hexagonal zirconium molybdenum nitride ZrMoN₂ (#187) | PET-MAD-S 1.6 (machine-learned potential) | C44 145.2 GPa | max. Γ phonon freq. (computed cell) 591.6 cm^-1 | νH 0.218 | polycrystalline longitudinal elastic wave velocity vl 7.197 km/s | vt (polycrystal) 4.321 km/s | Debye temperature ΘD from the average sound velocity 637.7 K
orthorhombic GaAlIn₂N₂As₂ (#25), 1:1 superlattice | GGA-PBE | DOS within ~0.4 eV of EF 0.244 states/eV per atom
monoclinic Be₄IBr₆Cl (#6), 2:2 superlattice | PET-OMat-S+D3(BJ) (machine-learned potential) | average volume per atom 27.0 Å3/atom
trigonal Zn₄TeSSe₂ (#156), 2:2 superlattice | r2SCAN+D3(BJ) (remark: doubtful: it includes the strain energy of another functional's geometry) | E_form -0.77 eV/atom